Calculated properties

- ε-molybdenum trioxide, Bi_Mo, 25% Bi: rMGGAC net μ_spin per cell 0.999 μ_B